Simulation summary

Compound & Space group & Theory & Result \\
\hline
TaV3Mo4 & Pmmm & r²SCAN & elastic constant (C44) 115 GPa; elastic constant (C55) 53.9 GPa; elastic constant (C66) 39.8 GPa \\
KHSeO3 (potassium hydrogen selenite) & P-1 & r²SCAN & elastic constant (C45) -1.0 GPa; elastic constant (C46) -0.1 GPa; elastic constant (C56) 1.8 GPa \\
VN3S2Cl2 & P-1 & r2SCAN+rVV10 & elastic constant (C24) 2.5 GPa; elastic constant (C25) -0.4 GPa; elastic constant (C26) 2.4 GPa; elastic constant (C34) -3.8 GPa; elastic constant (C35) 3.3 GPa; elastic constant (C36) -3.4 GPa \\
KNa(O2)3 & P-1 & r²SCAN & elastic constant (C44) 9.8 GPa; elastic constant (C55) 10.9 GPa; elastic constant (C66) 20.7 GPa; elastic constant (C14) -0.1 GPa; elastic constant (C15) 3.6 GPa; elastic constant (C16) 6.1 GPa \\
MgCo2Mn2O8 & Imm2 & r2SCAN+U & elastic constant (C11) 262 GPa; elastic constant (C12) 88.5 GPa; elastic constant (C13) 127 GPa; elastic constant (C22) 288 GPa; elastic constant (C23) 117 GPa; elastic constant (C33) 226 GPa \\
CaIn2O4 (calcium indate) & Pnma & r²SCAN & elastic constant (C44) 70.0 GPa; elastic constant (C55) 66.4 GPa; elastic constant (C66) 57.3 GPa \\
Ba6Ag5Sn & Immm & r²SCAN & elastic constant (C44) 14.7 GPa; elastic constant (C55) 9.2 GPa; elastic constant (C66) 13.9 GPa \\
Sc4RhZn3 & Pmmm & r²SCAN & elastic constant (C44) 26.3 GPa; elastic constant (C55) 71.2 GPa; elastic constant (C66) 71.9 GPa \\